formula & symmetry & system & theory & remark & result \\
\hline
Si3Ge6C & R3m, no. 160 & - & PET-OMat-S (machine-learned potential) & - & atomic volume 20.4 Å3/atom \\
TaSi3CGe3 & P3m1, no. 156 & - & rSCAN & - & mean density of states in a window of roughly ±0.2 eV centred on EF 0.265 states/eV per atom \\
Sr5N2Se2 & C2/m, no. 12 & at 4 GPa & PET-OMat-S (machine-learned potential) & - & atomic volume 24.9 Å3/atom \\
AlSr2BaO4F & I4/mcm, no. 140 & -0.8% biaxial strain in the (110) plane & r2SCAN+D3(BJ)-ATM & doubtful & average electron effective mass 1.11 m_0 \\